Relaxed structures from a DFT study of these cases:
- P on Si's site with added H near the interface of SiO2 on the polar faces of 4H-SiC
- P on Si's site near the interface of SiO2 on the polar faces of 4H-SiC

They can include metastable forms and reference structures, such as a clean host or a free molecule. Learned potentials proposed many of the starting structures, and made any amorphous part.

A periodic cell (C91H8O63PSi119, charge -1), relaxed in r2SCAN:
282
Lattice="11.0972 0 0 -0.4268 11.089 0 -0.8096 0.6209 25.9901" pbc="T T T"
C 4.059 4.636 0.495
C 4.932 1.635 0.635
C 3.169 7.63 0.621
C 7.959 1.047 0.734
C 0.972 5.303 0.724
C 6.158 6.864 0.693
C 8.276 9.03 0.695
C 2.316 10.564 0.749
C 10.85 0.112 0.755
C 1.888 2.385 0.751
C 10.012 3.055 0.775
C 7.031 3.893 0.77
C 9.181 6.067 0.805
C 0.182 8.29 0.796
C 5.303 9.818 0.777
Si 3.629 2.899 1.23
Si 2.757 5.855 1.166
Si 6.59 2.18 1.345
Si 5.734 5.129 1.293
Si 7.853 7.323 1.348
Si 4.876 8.086 1.332
Si 1.893 8.822 1.335
Si 7.033 10.323 1.27
Si 1.458 0.665 1.377
Si 0.605 3.577 1.381
Si 8.736 4.319 1.381
Si -0.229 6.587 1.431
Si 9.982 9.501 1.375
Si 4.031 11.046 1.355
Si 9.636 1.367 1.491
C 2.749 5.84 3.119
C 6.589 2.149 3.23
C 3.616 2.896 3.16
C 5.725 5.109 3.192
C 7.873 7.316 3.229
C 4.875 8.071 3.212
C 1.902 8.802 3.224
C 7.032 10.307 3.187
C 4.032 11.036 3.234
C 1.466 0.664 3.257
C 9.599 1.388 3.325
C 0.615 3.607 3.257
C 8.732 4.354 3.255
C -0.226 6.572 3.283
C 9.996 9.521 3.257
Si 5.305 3.383 3.835
Si 2.335 4.121 3.82
Si 7.433 5.59 3.85
Si 4.445 6.337 3.815
Si 1.493 7.065 3.847
Si 6.587 8.567 3.83
Si 6.169 0.423 3.857
Si 3.18 1.175 3.852
Si 0.207 1.891 3.913
Si 8.293 2.626 3.886
Si 10.443 4.84 3.886
Si 9.578 7.801 3.883
Si 3.604 9.304 3.857
Si 0.616 10.022 3.876
Si 8.721 10.75 3.894
C 5.306 3.367 5.743
C 2.337 4.11 5.734
C 7.435 5.583 5.743
C 4.445 6.327 5.724
C 1.485 7.059 5.743
C 6.584 8.55 5.733
C 6.163 0.404 5.752
C 3.179 1.156 5.76
C 0.194 1.883 5.793
C 8.291 2.619 5.767
C 10.435 4.836 5.767
C 9.576 7.793 5.77
C 3.599 9.287 5.753
C 0.616 10.015 5.774
C 8.717 10.742 5.779
Si 1.476 0.657 6.403
Si 9.572 1.384 6.387
Si 6.582 2.127 6.377
Si 3.606 2.879 6.385
Si 0.634 3.617 6.382
Si 8.72 4.348 6.368
Si 5.725 5.1 6.359
Si 2.752 5.831 6.378
Si -0.222 6.564 6.371
Si 7.856 7.314 6.362
Si 4.878 8.054 6.358
Si 1.902 8.783 6.383
Si 10.005 9.52 6.397
Si 7.007 10.267 6.393
Si 4.031 11.01 6.384
C 7.856 7.328 8.248
C 1.477 0.666 8.296
C 9.572 1.39 8.265
C 6.578 2.125 8.266
C 3.611 2.883 8.29
C 0.639 3.625 8.265
C 8.725 4.355 8.25
C 5.724 5.113 8.253
C 2.756 5.841 8.288
C -0.219 6.579 8.253
C 4.882 8.062 8.26
C 1.907 8.79 8.286
C 10.008 9.532 8.285
C 7.008 10.274 8.295
C 4.032 11.015 8.293
Si 6.992 3.858 8.844
Si 9.157 6.108 8.836
Si 7.869 0.918 8.92
Si 4.881 1.648 8.943
Si 1.907 2.4 8.928
Si 10.033 3.109 8.86
Si 4.031 4.607 8.923
Si 1.047 5.346 8.914
Si 6.154 6.837 8.88
Si 3.193 7.566 8.905
Si 0.196 8.3 8.905
Si 8.296 9.046 8.907
Si 5.303 9.776 8.909
Si 2.327 10.522 8.92
Si -0.667 11.264 8.913
C 10.045 3.108 10.724
C 6.985 3.87 10.7
C 9.149 6.127 10.691
C 7.867 0.928 10.837
C 1.911 2.418 10.836
C 4.036 4.613 10.829
C 1.055 5.363 10.831
C 6.129 6.878 10.815
C 0.208 8.3 10.797
C 8.3 9.057 10.801
C 2.325 10.534 10.813
C -0.668 11.278 10.804
C 4.888 1.64 10.87
C 3.245 7.593 10.85
C 5.294 9.733 10.85
Si 8.73 4.363 11.134
Si 1.468 0.686 11.421
Si 5.758 5.084 11.416
Si -0.27 6.574 11.417
Si 7.895 7.319 11.413
Si 1.894 8.821 11.436
Si 10.021 9.547 11.411
Si 9.59 1.432 11.467
Si 6.596 2.182 11.469
Si 3.607 2.896 11.512
Si 0.601 3.626 11.472
Si 2.772 5.835 11.473
P 4.899 8.056 11.47
Si 7.034 10.28 11.456
Si 4.005 11.004 11.493
C 8.734 4.335 12.861
C 1.474 0.67 13.281
C 5.814 5.072 13.285
C -0.291 6.533 13.314
C 7.897 7.267 13.299
C 4.911 8.045 13.34
C 1.871 8.79 13.309
C 10.014 9.56 13.284
C 7.016 10.276 13.339
C 9.581 1.452 13.441
C 6.615 2.173 13.403
C 0.561 3.622 13.423
C 2.774 5.853 13.374
C 4.019 10.974 13.411
C 3.576 2.914 13.477
Si 7.63 5.438 13.835
Si 8.352 2.868 13.925
Si 10.197 4.793 13.886
Si 4.544 6.276 13.911
Si 1.408 7.064 13.915
Si 9.594 7.815 13.852
Si 0.61 10.043 13.902
Si 8.728 10.781 13.943
Si 6.168 0.426 13.978
Si 3.157 1.145 13.97
Si 0.221 1.871 13.995
Si 5.341 3.407 13.967
Si 6.672 8.526 13.956
Si 3.546 9.221 14.022
Si 2.24 4.184 14.056
C 8.719 4.401 15.186
H 1.253 7.14 15.362
O 4.781 6.188 15.549
O 9.518 7.942 15.49
O 6.04 0.42 15.596
O 2.96 1.017 15.607
O 5.492 3.635 15.607
O 6.96 8.562 15.598
O 3.371 8.912 15.64
O 0.677 10.204 15.554
O 8.717 10.515 15.578
O 0.425 1.655 15.665
O 2.013 4.465 15.681
Si 8.464 9.001 16.135
Si 1.53 0.546 16.23
H 8.7 4.445 16.271
Si 5.186 4.936 16.518
H 10.382 1.736 17.081
Si 2.402 5.136 17.109
O 2.434 6.754 17.108
Si 3.092 8.24 17.108
Si 6.21 0.736 17.153
O 7.426 1.783 17.325
O 3.891 4.599 17.43
O 6.28 5.302 17.65
O 8.729 8.953 17.705
O 1.647 0.425 17.835
O 4.868 1.43 17.758
O 4.548 8.165 17.796
O 9.999 1.52 17.945
O 6.082 10.396 17.874
O 2.112 9.124 18.05
O 1.502 4.585 18.337
Si 8.594 2.147 18.383
O 8.718 3.768 18.522
Si 5.577 9.06 18.647
O 8.947 6.476 18.7
Si 8.385 7.981 18.944
Si 1.484 10.329 18.936
Si 4.555 2.212 19.147
O 6.773 8.059 19.071
Si 5.882 5.038 19.242
O 2.995 2.607 19.283
O 5.501 3.476 19.387
Si 8.699 5.071 19.485
O 0.069 10.003 19.638
Si 1.882 3.706 19.659
H 4.828 5.922 19.728
O 8.152 1.445 19.775
O 4.842 9.556 19.983
O 7.223 5.228 20.134
O 0.526 2.997 20.196
O 2.503 10.674 20.171
O 4.965 1.169 20.305
O 9.053 8.582 20.272
O 9.798 4.866 20.644
Si 4.055 10.769 20.68
Si -1 9.689 20.811
O 2.434 4.653 20.882
Si 8.666 1.161 21.276
Si -0.518 3.601 21.296
O 9.256 10.985 21.296
O 9.521 2.471 21.72
O 1.048 6.699 21.747
O -0.223 9.029 22.068
O 7.348 0.925 22.205
Si 1.651 5.252 22.18
O 4.52 10.665 22.227
O 0.41 4.218 22.494
Si 0.197 7.64 22.758
Si 5.621 11.526 23.073
O 9.966 6.8 23.196
O 2.531 5.518 23.507
O 5.215 1.58 23.818
O 1.148 7.919 24.04
O 8.84 4.463 24.087
O 4.104 3.705 24.208
O 9.758 2.034 24.309
O 5.077 5.997 24.3
O 3.937 8.191 24.263
O 6.673 8.254 24.269
O 2.381 10.121 24.321
O 8.705 10.381 24.322
O 6.16 10.659 24.307
O -0.003 11.245 24.323
O 2.62 1.587 24.352
Si 9.59 5.882 24.47
Si 3.679 5.18 24.61
Si 4.071 2.211 24.748
Si 5.32 7.518 24.82
Si 2.443 8.569 24.768
Si 7.316 9.674 24.837
Si 1.497 11.325 24.901
Si 9.631 11.63 24.887
Si 8.796 3.128 25.044
O 7.44 2.151 25.319
O -0.093 5.675 25.279
O 8.545 6.771 25.343
H 0.996 3.019 25.646
H 6.254 4.5 25.665
H -0.651 8.864 25.691
H 4.461 10.45 25.675

A periodic cell (C91H8O63PSi119, net moment 1 μB), relaxed in r2SCAN:
282
Lattice="11.0972 0 0 -0.4268 11.089 0 -0.8096 0.6209 25.9901" pbc="T T T"
C 4.06 4.634 0.491
C 4.929 1.634 0.633
C 3.17 7.624 0.614
C 10.849 0.109 0.749
C 7.959 1.039 0.72
C 1.884 2.381 0.744
C 0.97 5.299 0.712
C 6.157 6.861 0.684
C 8.274 9.024 0.687
C 2.315 10.558 0.743
C 10.011 3.049 0.77
C 7.032 3.887 0.762
C 9.181 6.064 0.801
C 0.181 8.286 0.787
C 5.302 9.815 0.767
Si 3.624 2.897 1.219
Si 2.752 5.851 1.154
Si 6.594 2.173 1.332
Si 5.737 5.127 1.277
Si 7.853 7.318 1.336
Si 4.877 8.084 1.315
Si 1.893 8.816 1.326
Si 7.032 10.319 1.253
Si 4.032 11.041 1.345
Si 1.457 0.659 1.363
Si 0.603 3.577 1.368
Si 8.736 4.314 1.375
Si -0.227 6.582 1.419
Si 9.981 9.497 1.361
Si 9.631 1.363 1.479
C 3.619 2.896 3.147
C 2.749 5.84 3.11
C 1.467 0.667 3.245
C 6.594 2.149 3.22
C 0.617 3.607 3.248
C 8.735 4.353 3.249
C 5.728 5.108 3.179
C 7.876 7.316 3.219
C 4.878 8.07 3.199
C 1.903 8.803 3.215
C 9.999 9.519 3.243
C 7.034 10.311 3.175
C 4.034 11.035 3.225
C 9.601 1.386 3.316
C -0.222 6.569 3.273
Si 6.17 0.427 3.846
Si 3.183 1.177 3.841
Si 5.309 3.383 3.826
Si 2.339 4.122 3.805
Si 7.438 5.592 3.839
Si 4.448 6.338 3.803
Si 1.495 7.07 3.835
Si 6.592 8.57 3.817
Si 3.605 9.305 3.845
Si 0.209 1.893 3.907
Si 8.297 2.63 3.877
Si 10.444 4.842 3.878
Si 9.583 7.803 3.872
Si 0.617 10.025 3.863
Si 8.726 10.749 3.883
C 6.17 0.415 5.742
C 3.183 1.171 5.746
C 5.313 3.376 5.729
C 2.342 4.12 5.719
C 7.442 5.595 5.732
C 4.454 6.339 5.707
C 1.493 7.071 5.733
C 6.592 8.565 5.716
C 3.607 9.303 5.739
C 0.2 1.896 5.785
C 8.296 2.631 5.761
C 10.443 4.848 5.76
C 9.588 7.807 5.755
C 0.619 10.03 5.758
C 8.725 10.754 5.766
Si 5.728 5.106 6.342
Si 7.868 7.329 6.345
Si 4.885 8.065 6.34
Si 1.481 0.667 6.393
Si 9.578 1.395 6.38
Si 6.586 2.136 6.37
Si 3.613 2.89 6.376
Si 0.639 3.627 6.373
Si 8.727 4.361 6.365
Si 2.763 5.838 6.362
Si -0.216 6.578 6.363
Si 1.906 8.801 6.369
Si 10.011 9.531 6.389
Si 7.017 10.275 6.38
Si 4.035 11.024 6.374
C 8.73 4.361 8.246
C 5.725 5.107 8.225
C -0.213 6.584 8.243
C 7.868 7.338 8.22
C 4.888 8.062 8.233
C 1.48 0.671 8.286
C 9.576 1.393 8.255
C 6.582 2.127 8.258
C 3.615 2.883 8.28
C 0.644 3.629 8.254
C 2.76 5.835 8.259
C 1.905 8.804 8.258
C 10.013 9.536 8.279
C 7.018 10.278 8.275
C 4.034 11.019 8.274
Si 6.991 3.862 8.837
Si 9.16 6.119 8.828
Si 6.17 6.828 8.843
Si 7.872 0.915 8.915
Si 4.884 1.647 8.936
Si 1.91 2.402 8.921
Si 10.038 3.11 8.85
Si 4.036 4.608 8.908
Si 1.055 5.349 8.905
Si 3.183 7.565 8.866
Si 0.204 8.303 8.898
Si 8.298 9.047 8.9
Si 5.31 9.781 8.889
Si 2.333 10.523 8.909
Si -0.663 11.269 8.906
C 10.047 3.102 10.714
C 6.979 3.863 10.693
C 9.149 6.133 10.682
C 6.149 6.85 10.743
C 7.868 0.912 10.831
C 1.909 2.413 10.828
C 4.041 4.608 10.822
C 1.058 5.355 10.818
C 3.217 7.573 10.768
C 0.211 8.298 10.793
C 8.299 9.047 10.802
C 5.301 9.734 10.808
C 2.33 10.524 10.803
C -0.666 11.279 10.798
C 4.885 1.633 10.87
Si 8.729 4.364 11.114
Si 1.474 0.68 11.415
Si 5.761 5.101 11.413
Si -0.256 6.569 11.406
Si 7.876 7.318 11.42
P 4.891 8.031 11.357
Si 1.912 8.808 11.438
Si 10.023 9.547 11.402
Si 9.586 1.427 11.46
Si 6.605 2.166 11.459
Si 3.603 2.896 11.505
Si 0.607 3.628 11.462
Si 2.776 5.843 11.467
Si 7.024 10.264 11.475
Si 4.015 10.983 11.505
C 8.738 4.353 12.839
C 1.481 0.685 13.271
C 5.812 5.108 13.299
C -0.28 6.543 13.306
C 7.893 7.291 13.325
C 1.9 8.802 13.314
C 10.022 9.567 13.267
C 9.591 1.464 13.436
C 6.623 2.186 13.386
C 0.572 3.637 13.416
C 2.798 5.877 13.366
C 7.025 10.283 13.367
C 4.02 10.985 13.424
C 3.586 2.929 13.464
Si 7.639 5.452 13.824
C 4.932 8.092 13.815
Si 8.359 2.889 13.893
Si 10.199 4.802 13.863
Si 1.43 7.079 13.91
Si 9.607 7.827 13.866
Si 0.623 10.051 13.894
Si 8.743 10.79 13.947
Si 6.17 0.438 13.986
Si 3.167 1.157 13.973
Si 0.233 1.884 14.005
Si 5.351 3.418 13.973
Si 2.256 4.21 14.049
Si 4.558 6.322 14.017
Si 6.667 8.545 14.092
Si 3.553 9.236 14.154
C 8.726 4.412 15.164
H 1.275 7.132 15.359
O 9.618 7.976 15.498
O 0.646 10.229 15.538
O 6.053 0.463 15.602
O 2.958 1.036 15.604
O 5.519 3.557 15.612
O 4.734 6.045 15.633
O 8.802 10.556 15.583
O 0.441 1.675 15.668
O 2.005 4.482 15.668
O 7.097 8.596 15.701
O 3.161 9.043 15.761
Si 1.535 0.546 16.237
Si 8.595 9.049 16.181
H 8.71 4.448 16.25
Si 5.167 4.809 16.577
H 10.4 1.768 17.091
Si 2.401 5.102 17.124
O 2.456 6.719 17.141
Si 6.215 0.789 17.163
Si 3.029 8.245 17.177
O 7.455 1.812 17.323
O 3.855 4.472 17.463
O 6.264 5.191 17.695
O 8.87 9 17.749
O 4.89 1.521 17.764
O 4.525 8.207 17.781
O 1.246 11.473 17.834
O 6.058 10.45 17.89
O 10.023 1.55 17.955
O 2.029 9.034 18.18
O 1.477 4.546 18.334
Si 8.615 2.172 18.392
O 8.735 3.793 18.536
Si 5.574 9.085 18.625
O 8.955 6.505 18.715
Si 8.415 8.02 18.951
O 6.801 8.099 18.99
Si 1.458 10.316 18.982
Si 4.54 2.22 19.189
O 2.968 2.569 19.331
Si 5.876 5.03 19.3
O 5.447 3.493 19.533
Si 8.705 5.1 19.498
Si 1.861 3.686 19.67
H 4.843 5.966 19.734
O 0.031 10.071 19.687
O 8.165 1.462 19.778
O 4.854 9.53 19.992
O 0.503 2.992 20.221
O 7.233 5.245 20.157
O 2.497 10.657 20.201
O 4.973 1.132 20.294
O 9.025 8.608 20.316
O 9.806 4.897 20.657
Si 4.056 10.74 20.682
O 2.414 4.656 20.878
Si 10.068 9.719 20.851
Si 8.651 1.19 21.289
Si -0.533 3.621 21.311
O 9.233 11.011 21.353
O 9.488 2.509 21.742
O 1.046 6.715 21.75
O -0.238 9.046 22.096
O 7.327 0.951 22.21
Si 1.641 5.262 22.174
O 4.518 10.649 22.235
O 0.399 4.237 22.51
Si 0.187 7.649 22.758
Si 5.613 11.522 23.068
O 9.959 6.804 23.196
O 2.53 5.527 23.502
O 5.207 1.566 23.83
O 1.136 7.918 24.049
O 8.829 4.461 24.087
O 4.098 3.702 24.209
O 9.767 2.032 24.308
O 5.082 5.988 24.299
O 3.934 8.179 24.257
O 6.676 8.248 24.264
O 2.388 10.117 24.322
O 8.708 10.373 24.322
O 6.162 10.658 24.306
O -0.003 11.233 24.32
O 2.61 1.587 24.357
Si 9.587 5.878 24.459
Si 3.677 5.18 24.595
Si 4.064 2.208 24.741
Si 5.321 7.512 24.806
Si 2.441 8.561 24.756
Si 7.316 9.669 24.825
Si 1.496 11.318 24.89
Si 9.631 11.624 24.874
Si 8.797 3.122 25.032
O 7.444 2.142 25.312
O -0.097 5.662 25.273
O 8.544 6.763 25.342
H 0.992 3.014 25.639
H 6.255 4.495 25.657
H -0.649 8.86 25.681
H 4.459 10.447 25.664

A periodic cell (C91H8O63PSi119, net moment 1 μB), relaxed in r2SCAN:
282
Lattice="11.0972 0 0 -0.4268 11.089 0 -0.8096 0.6209 25.9901" pbc="T T T"
C 4.058 4.631 0.502
C 4.929 1.631 0.643
C 3.168 7.621 0.623
C 7.958 1.037 0.732
C 0.969 5.297 0.723
C 6.155 6.859 0.696
C 8.273 9.024 0.696
C 10.848 0.108 0.757
C 1.883 2.378 0.754
C 10.011 3.047 0.78
C 7.03 3.885 0.773
C 9.181 6.062 0.809
C 0.18 8.285 0.797
C 5.301 9.812 0.778
C 2.315 10.556 0.753
Si 3.623 2.894 1.23
Si 2.751 5.849 1.166
Si 6.593 2.171 1.344
Si 5.735 5.126 1.29
Si 7.851 7.317 1.346
Si 4.874 8.081 1.328
Si 1.892 8.814 1.337
Si 7.03 10.317 1.265
Si 1.456 0.657 1.374
Si 0.603 3.575 1.379
Si 8.735 4.313 1.385
Si -0.228 6.581 1.43
Si 9.98 9.496 1.371
Si 4.031 11.039 1.357
Si 9.63 1.36 1.49
C 2.748 5.839 3.122
C 6.591 2.147 3.232
C 3.617 2.894 3.16
C 5.725 5.107 3.191
C 7.873 7.315 3.23
C 4.875 8.067 3.213
C 1.901 8.801 3.227
C 7.031 10.307 3.188
C 4.032 11.032 3.237
C 1.465 0.664 3.255
C 9.599 1.383 3.326
C 0.616 3.604 3.259
C 8.733 4.352 3.258
C -0.224 6.567 3.284
C 9.996 9.517 3.254
Si 5.307 3.383 3.84
Si 2.338 4.121 3.819
Si 4.445 6.336 3.819
Si 1.494 7.067 3.847
Si 6.589 8.567 3.832
Si 6.168 0.424 3.858
Si 3.182 1.173 3.853
Si 0.207 1.891 3.917
Si 8.295 2.628 3.887
Si 10.442 4.839 3.888
Si 7.435 5.59 3.85
Si 9.579 7.8 3.884
Si 3.603 9.303 3.86
Si 0.615 10.023 3.875
Si 8.722 10.746 3.895
C 5.31 3.377 5.743
C 2.34 4.121 5.734
C 7.439 5.592 5.743
C 4.45 6.338 5.725
C 1.49 7.069 5.745
C 6.587 8.561 5.733
C 6.167 0.413 5.754
C 3.182 1.167 5.758
C 0.197 1.893 5.793
C 8.294 2.627 5.769
C 10.439 4.845 5.768
C 9.583 7.803 5.767
C 3.604 9.299 5.756
C 0.617 10.026 5.77
C 8.719 10.75 5.779
Si 1.478 0.664 6.403
Si 9.575 1.391 6.388
Si 6.583 2.134 6.379
Si 3.61 2.887 6.386
Si 0.636 3.625 6.383
Si 8.724 4.357 6.373
Si 5.727 5.108 6.362
Si 2.759 5.84 6.383
Si -0.22 6.574 6.372
Si 7.863 7.323 6.359
Si 4.881 8.062 6.363
Si 1.902 8.795 6.384
Si 10.007 9.527 6.399
Si 7.01 10.273 6.398
Si 4.035 11.02 6.391
C -0.217 6.58 8.25
C 7.859 7.331 8.237
C 1.476 0.668 8.293
C 9.571 1.388 8.262
C 6.578 2.125 8.262
C 3.611 2.881 8.285
C 0.641 3.627 8.262
C 8.727 4.355 8.251
C 5.724 5.113 8.251
C 2.757 5.842 8.286
C 4.882 8.059 8.26
C 1.903 8.796 8.276
C 10.009 9.532 8.285
C 7.006 10.273 8.296
C 4.033 11.013 8.294
Si 6.989 3.857 8.848
Si 9.157 6.111 8.832
Si 7.867 0.915 8.921
Si 4.881 1.647 8.944
Si 1.907 2.4 8.928
Si 10.035 3.105 8.857
Si 4.03 4.603 8.924
Si 1.049 5.346 8.921
Si 6.16 6.836 8.881
Si 3.187 7.57 8.908
Si 0.196 8.297 8.905
Si 8.295 9.043 8.908
Si 5.301 9.767 8.931
Si 2.326 10.521 8.919
Si -0.668 11.264 8.913
C 10.045 3.094 10.719
C 6.973 3.858 10.697
C 9.149 6.119 10.683
C 7.862 0.912 10.832
C 1.904 2.408 10.835
C 4.033 4.593 10.823
C 1.058 5.352 10.827
C 6.146 6.858 10.797
C 3.216 7.585 10.83
C 0.198 8.291 10.798
C 8.296 9.043 10.805
C 2.32 10.525 10.809
C -0.672 11.272 10.805
C 4.881 1.631 10.873
C 5.284 9.699 10.858
Si 8.722 4.353 11.116
Si 1.466 0.678 11.421
Si 5.739 5.103 11.42
Si -0.259 6.558 11.41
Si 7.885 7.308 11.407
Si 1.892 8.81 11.433
Si 10.015 9.543 11.41
Si 9.579 1.421 11.462
Si 6.599 2.166 11.462
Si 3.597 2.891 11.509
Si 0.604 3.627 11.466
Si 2.797 5.841 11.489
P 4.874 7.951 11.517
Si 7.015 10.26 11.457
Si 4.012 10.981 11.494
C 8.739 4.337 12.84
C 1.472 0.677 13.277
C 5.831 5.067 13.284
C -0.292 6.534 13.311
C 7.895 7.271 13.3
C 1.877 8.798 13.305
C 10.015 9.557 13.28
C 7.02 10.28 13.337
C 9.58 1.452 13.441
C 6.617 2.173 13.396
C 0.562 3.625 13.419
C 2.759 5.859 13.379
C 4.919 8.072 13.38
C 4.014 10.984 13.408
C 3.581 2.923 13.473
Si 7.636 5.431 13.818
Si 8.352 2.878 13.897
Si 10.195 4.791 13.867
Si 4.544 6.287 13.86
Si 1.411 7.072 13.915
Si 9.593 7.814 13.865
Si 0.615 10.046 13.902
Si 8.729 10.779 13.941
Si 6.165 0.425 13.974
Si 3.159 1.152 13.971
Si 0.221 1.875 14.003
Si 5.349 3.411 13.98
Si 6.665 8.539 13.974
Si 3.554 9.232 14.039
Si 2.238 4.197 14.059
C 8.725 4.406 15.166
H 1.244 7.166 15.359
O 4.79 6.183 15.516
O 9.53 7.949 15.496
O 0.673 10.213 15.55
O 6.051 0.43 15.589
O 2.956 1.029 15.604
O 5.504 3.634 15.61
O 6.979 8.564 15.609
O 8.727 10.521 15.574
O 0.425 1.661 15.665
O 1.986 4.474 15.678
O 3.347 8.935 15.651
Si 8.478 9.011 16.146
Si 1.53 0.551 16.234
H 8.706 4.447 16.252
Si 5.182 4.95 16.505
H 10.393 1.75 17.102
Si 2.397 5.143 17.106
O 2.432 6.76 17.099
Si 3.086 8.247 17.115
Si 6.216 0.743 17.151
O 7.437 1.786 17.317
O 3.885 4.601 17.41
O 6.275 5.315 17.639
O 8.747 8.967 17.713
O 1.647 0.427 17.836
O 4.873 1.437 17.752
O 4.546 8.172 17.793
O 6.085 10.401 17.867
O 10.003 1.525 17.958
O 2.105 9.123 18.062
O 1.503 4.593 18.339
Si 8.595 2.155 18.385
O 8.719 3.777 18.512
Si 5.579 9.066 18.642
O 8.953 6.486 18.697
Si 8.39 7.989 18.947
Si 1.482 10.333 18.943
Si 4.559 2.22 19.141
O 6.778 8.067 19.061
Si 5.882 5.049 19.231
O 2.998 2.613 19.279
O 5.502 3.486 19.378
Si 8.699 5.08 19.479
O 0.068 10.013 19.648
Si 1.885 3.71 19.658
H 4.825 5.93 19.718
O 8.147 1.458 19.778
O 4.847 9.564 19.98
O 7.222 5.238 20.123
O 0.529 3.002 20.197
O 2.504 10.682 20.173
O 4.97 1.177 20.3
O 9.051 8.587 20.281
O 9.796 4.87 20.641
Si 4.058 10.777 20.673
Si 10.093 9.696 20.816
O 2.436 4.655 20.886
Si 8.665 1.17 21.276
Si -0.518 3.606 21.292
O 9.252 10.991 21.303
O 9.522 2.478 21.726
O 1.05 6.705 21.752
O -0.23 9.035 22.078
O 7.351 0.934 22.214
Si 1.648 5.255 22.178
O 4.519 10.673 22.224
O 0.405 4.226 22.495
Si 0.192 7.643 22.756
Si 5.622 11.525 23.069
O 9.963 6.799 23.2
O 2.527 5.518 23.512
O 5.221 1.572 23.835
O 1.138 7.918 24.049
O 8.831 4.46 24.097
O 4.1 3.699 24.22
O 9.765 2.031 24.314
O 5.079 5.986 24.31
O 3.934 8.178 24.266
O 6.675 8.244 24.276
O 2.387 10.114 24.331
O 8.707 10.374 24.329
O 6.158 10.651 24.305
O -0.003 11.235 24.329
O 2.619 1.581 24.363
Si 9.589 5.878 24.468
Si 3.675 5.176 24.607
Si 4.072 2.204 24.749
Si 5.319 7.51 24.818
Si 2.439 8.559 24.764
Si 7.314 9.668 24.833
Si 1.497 11.316 24.9
Si 9.631 11.624 24.883
Si 8.797 3.121 25.042
O 7.445 2.138 25.323
O -0.095 5.662 25.282
O 8.547 6.763 25.35
H 0.993 3.011 25.649
H 6.252 4.493 25.669
H -0.65 8.859 25.692
H 4.459 10.443 25.675
